Simulation summary

harmonic transition-state theory on r²SCAN+rVV10//rev-vdW-DF2 run on the reaction CH3CHC(O)CHCHCHC* + O* → CH2CHC(O)CHCHCHC* + OH* on Rh(111) (remark: the same calculation in rev-vdW-DF2 missed its lab check on barriers; the barrier may be too low, as DFT didn't follow the whole path; the slab's lower magnetic state isn't used) finished: log10 of the forward rate constant in s⁻¹ (200 °C, per site at unit coverages) = 0.1, log10 of the forward rate constant in s⁻¹ (300 °C, per site at unit coverages) = 2.3, log10 of the forward rate constant in s⁻¹ (400 °C, per site at unit coverages) = 3.9, log10 of the backward rate constant in s⁻¹ (300 °C, per site at unit coverages) = 3.0
harmonic transition-state theory on r²SCAN+rVV10//rev-vdW-DF2 run on reaction SiN(C(CH3)(NCH3))(CH3)* → Me-amd* + Si* on Si-terminated IrSi(011) (axes b < a < c), Me-amd: N,N'-dimethylacetamidinate (remark: the same calculation in rev-vdW-DF2 missed its lab check on barriers) finished: log10 of the forward rate constant in s⁻¹ (200 °C) = 1.4, log10 of the forward rate constant in s⁻¹ (300 °C) = 3.4, log10 of the forward rate constant in s⁻¹ (400 °C) = 4.8, log10 of the backward rate constant in s⁻¹ (300 °C, per site at unit coverages) = 6.3
harmonic transition-state theory on r²SCAN+rVV10//rev-vdW-DF2 run on the reaction CH2CCHC* → CHCCHC* + H* on Ru(0001) (remark: the same calculation in rev-vdW-DF2 missed its lab check on barriers) finished: log10 of the forward rate constant in s⁻¹ (200 °C) = 10.1, log10 of the forward rate constant in s⁻¹ (300 °C) = 10.7, log10 of the forward rate constant in s⁻¹ (400 °C) = 11.1, log10 of the backward rate constant in s⁻¹ (300 °C, per site at unit coverages) = 6.4
harmonic transition-state theory on r²SCAN+rVV10//rev-vdW-DF2 run on Al(CH3CH(CH2)CH3)2* + ScBr3* → Al(CH3CH(CH2)CH3)2Br* + ScBr2* on the Al/Sc-terminated Al3Sc(111) surface (remark: the same calculation in rev-vdW-DF2 missed its lab check on barriers; no saddle was found on the path) finished: log10 of the forward rate constant in s⁻¹ (200 °C, per site at unit coverages) = 3.3, log10 of the forward rate constant in s⁻¹ (300 °C, per site at unit coverages) = 5.2, log10 of the forward rate constant in s⁻¹ (400 °C, per site at unit coverages) = 6.5, log10 of the backward rate constant in s⁻¹ (300 °C, per site at unit coverages) = 13.0
harmonic transition-state theory on r²SCAN+rVV10//rev-vdW-DF2 run on loss of one H atom from adsorbed CH3C(N)NH to the Co(0001) surface, leaving CH3C(N)N* and H* (remark: the same calculation in rev-vdW-DF2 missed its lab check on barriers) finished: log10 of the forward rate constant in s⁻¹ (200 °C) = -0.9, log10 of the forward rate constant in s⁻¹ (300 °C) = 1.6, log10 of the forward rate constant in s⁻¹ (400 °C) = 3.3, log10 of the backward rate constant in s⁻¹ (300 °C, per site at unit coverages) = 3.0
harmonic transition-state theory on optB88-vdW//rev-vdW-DF2 run on the reaction MoO(OH)Br2* → MoOBr2* + OH* on Mo(111) (remark: the same calculation in rev-vdW-DF2 missed its lab check on barriers) finished: log10 of the forward rate constant in s⁻¹ (200 °C) = 10.2, log10 of the forward rate constant in s⁻¹ (300 °C) = 10.7, log10 of the forward rate constant in s⁻¹ (400 °C) = 11.0, log10 of the backward rate constant in s⁻¹ (300 °C, per site at unit coverages) = 7.4
harmonic transition-state theory on RPBE//rev-vdW-DF2 run on the reaction CHC* → CH* + C* on Si-terminated Mo5Si3(110) (remark: the barrier may be far too high, as the path may not begin at the reactant's lowest pose) finished: log10 of the forward rate constant in s⁻¹ (200 °C) = -4.5, log10 of the forward rate constant in s⁻¹ (300 °C) = -1.5, log10 of the forward rate constant in s⁻¹ (400 °C) = 0.6, log10 of the backward rate constant in s⁻¹ (300 °C, per site at unit coverages) = 1.5
harmonic transition-state theory on rev-vdW-DF2 run on the reaction acac* → CH3CCHC(CH3)O* + O* on Co/Si-terminated CoSi(100), acac: acetylacetonate (remark: this method missed its lab check on barriers; the barrier may be too low, as DFT didn't follow the whole path) finished: log10 of the forward rate constant in s⁻¹ (200 °C) = 3.6, log10 of the forward rate constant in s⁻¹ (300 °C) = 5.1, log10 of the forward rate constant in s⁻¹ (400 °C) = 6.2, log10 of the backward rate constant in s⁻¹ (300 °C, per site at unit coverages) = 5.0
harmonic transition-state theory on optB88-vdW//rev-vdW-DF2 run on splitting of chemisorbed SiIOCH(CH3)2 into adsorbed SiOCH(CH3)2 and an iodine adatom on Si-terminated C54-type TiSi2(111) (remark: the same calculation in rev-vdW-DF2 missed its lab check on barriers; no saddle, as the path falls straight to the products) finished: log10 of the forward rate constant in s⁻¹ (200 °C) = 8.3, log10 of the forward rate constant in s⁻¹ (300 °C) = 9.0, log10 of the forward rate constant in s⁻¹ (400 °C) = 9.5, log10 of the backward rate constant in s⁻¹ (300 °C, per site at unit coverages) = 9.9
harmonic transition-state theory on rev-vdW-DF2 run on CpH(ads) → Cp(ads) + H(ads) on Ir(111) (remark: this method missed its lab check on barriers) finished: log10 of the forward rate constant in s⁻¹ (200 °C) = 8.2, log10 of the forward rate constant in s⁻¹ (300 °C) = 9.1, log10 of the forward rate constant in s⁻¹ (400 °C) = 9.8, log10 of the backward rate constant in s⁻¹ (300 °C, per site at unit coverages) = 4.7, log10 of the reaction probability per collision from the gas (300 °C) = 0.0
harmonic transition-state theory on r²SCAN+rVV10//rev-vdW-DF2 run on elementary step CCHCHCHC* → CHCHCHC* + C* on the Al-terminated (110) surface of γ-phase TiAl (remark: the same calculation in rev-vdW-DF2 missed its lab check on barriers; the slab's lower magnetic state isn't used) finished: log10 of the forward rate constant in s⁻¹ (200 °C) = -5.5, log10 of the forward rate constant in s⁻¹ (300 °C) = -2.4, log10 of the forward rate constant in s⁻¹ (400 °C) = -0.2, log10 of the backward rate constant in s⁻¹ (300 °C, per site at unit coverages) = -1.5
harmonic transition-state theory on optB88-vdW//rev-vdW-DF2 run on loss of one O atom from adsorbed WO2F to the W(110) surface, leaving WOF* and O* (remark: the same calculation in rev-vdW-DF2 missed its lab check on barriers) finished: log10 of the forward rate constant in s⁻¹ (200 °C) = 12.0, log10 of the forward rate constant in s⁻¹ (300 °C) = 12.2, log10 of the forward rate constant in s⁻¹ (400 °C) = 12.3, log10 of the backward rate constant in s⁻¹ (300 °C, per site at unit coverages) = 6.1
harmonic transition-state theory on optB88-vdW//rev-vdW-DF2 run on dissociation of adsorbed IrH(PF3)4 into adsorbed Ir(PF3)4 and H on the Al/Ir-terminated IrAl(110) surface (remark: the same calculation in rev-vdW-DF2 missed its lab check on barriers; no saddle, as the path falls straight to the products; further bonds break past the saddle) finished: log10 of the forward rate constant in s⁻¹ (200 °C) = 7.7, log10 of the forward rate constant in s⁻¹ (300 °C) = 8.6, log10 of the forward rate constant in s⁻¹ (400 °C) = 9.2, log10 of the backward rate constant in s⁻¹ (300 °C, per site at unit coverages) = 0.4, log10 of the reaction probability per collision from the gas (300 °C) = -2.8
harmonic transition-state theory on r²SCAN+rVV10//rev-vdW-DF2 run on Co(PF3)3* → Co(PF3)2* + PF3* on Si-terminated CoSi2(111) (remark: the same calculation in rev-vdW-DF2 missed its lab check on barriers; no saddle, as the path falls straight to the products) finished: log10 of the forward rate constant in s⁻¹ (200 °C) = 13.0, log10 of the forward rate constant in s⁻¹ (300 °C) = 13.1, log10 of the forward rate constant in s⁻¹ (400 °C) = 13.1, log10 of the backward rate constant in s⁻¹ (300 °C, per site at unit coverages) = -0.1
harmonic transition-state theory on optB88-vdW//rev-vdW-DF2 run on CH3NH* → CH2NH* + H* on the Si-terminated NiSi2(111) surface (remark: the same calculation in rev-vdW-DF2 missed its lab check on barriers) finished: log10 of the forward rate constant in s⁻¹ (200 °C) = 1.9, log10 of the forward rate constant in s⁻¹ (300 °C) = 3.6, log10 of the forward rate constant in s⁻¹ (400 °C) = 4.8, log10 of the backward rate constant in s⁻¹ (300 °C, per site at unit coverages) = 9.2
harmonic transition-state theory on r²SCAN+rVV10//rev-vdW-DF2 run on surface reaction SiH2N(CH3)2(a) → SiHN(CH3)2(a) + H(a) on the Si termination of hexagonal MoSi2(10-11) (remark: the same calculation in rev-vdW-DF2 missed its lab check on barriers; the surface itself rearranges) finished: log10 of the forward rate constant in s⁻¹ (200 °C) = 13.0, log10 of the forward rate constant in s⁻¹ (300 °C) = 13.1, log10 of the forward rate constant in s⁻¹ (400 °C) = 13.1, log10 of the backward rate constant in s⁻¹ (300 °C, per site at unit coverages) = 8.2
harmonic transition-state theory on optB88-vdW//rev-vdW-DF2 run on AlHI* → AlH* + I* on the Al-terminated Al3Ta(110) surface (remark: the same calculation in rev-vdW-DF2 missed its lab check on barriers) finished: log10 of the forward rate constant in s⁻¹ (200 °C) = 8.5, log10 of the forward rate constant in s⁻¹ (300 °C) = 9.2, log10 of the forward rate constant in s⁻¹ (400 °C) = 9.7, log10 of the backward rate constant in s⁻¹ (300 °C, per site at unit coverages) = 11.6
harmonic transition-state theory on RPBE//rev-vdW-DF2 run on elementary step *SiHOC(CH3)(CHC(CH3)(O)) → *SiOC(CH3)(CHC(CH3)(O)) + *H over Ru/Si-terminated RuSi(110) (CsCl type) finished: log10 of the forward rate constant in s⁻¹ (200 °C) = 6.6, log10 of the forward rate constant in s⁻¹ (300 °C) = 8.0, log10 of the forward rate constant in s⁻¹ (400 °C) = 9.0, log10 of the backward rate constant in s⁻¹ (300 °C, per site at unit coverages) = 3.9
harmonic transition-state theory on optB88-vdW//rev-vdW-DF2 run on reaction CH3NH(a) → CH2NH(a) + H(a) on δ-Ni2Si(100), Ni termination, b < a < c axis convention (remark: the same calculation in rev-vdW-DF2 missed its lab check on barriers) finished: log10 of the forward rate constant in s⁻¹ (200 °C) = 3.1, log10 of the forward rate constant in s⁻¹ (300 °C) = 4.8, log10 of the forward rate constant in s⁻¹ (400 °C) = 6.0, log10 of the backward rate constant in s⁻¹ (300 °C, per site at unit coverages) = 9.2
harmonic transition-state theory on RPBE//rev-vdW-DF2 run on NiCl2* + SiCl3* → NiCl* + SiCl4* step on the (111) surface of NiSi with mixed Ni/Si termination (remark: a lower minimum lies just before the saddle; further bonds break past the saddle) finished: log10 of the forward rate constant in s⁻¹ (200 °C, per site at unit coverages) = 5.9, log10 of the forward rate constant in s⁻¹ (300 °C, per site at unit coverages) = 7.1, log10 of the forward rate constant in s⁻¹ (400 °C, per site at unit coverages) = 7.9